XeF2 on clean RuAl(110) (coverage 1.00 per nm², reacted: split into Xe (on Ru), F (on Al) and F (on Al and Ru), 2 Xe-F bonds opened) was studied in rev-vdW-DF2, where its shortest F(adsorbate)-Al(surface) bond length equals 1.77 Å.
F2 on clean NiAl(110) (coverage 1.08 per nm², reacted: split into 2 × F (on Al), 1 F-F bond opened) was studied in r2SCAN+rVV10, where its shortest F(adsorbate)-Al(surface) bond length equals 1.86 Å.
CHF3 adsorbed on OH-terminated amorphous Al2O3 (7.2 OH nm⁻²) (molecularly adsorbed at 0.90 per nm²) was studied in r2SCAN+rVV10 (remark: one small patch, and a learned potential made the glass; the surface is metastable, as it has a lower form), where its shortest F(adsorbate)-Al(surface) bond length equals 2.25 Å, its largest C-F bond length change upon adsorption equals 0.047 Å and its largest C-H bond length change upon adsorption equals -0.002 Å.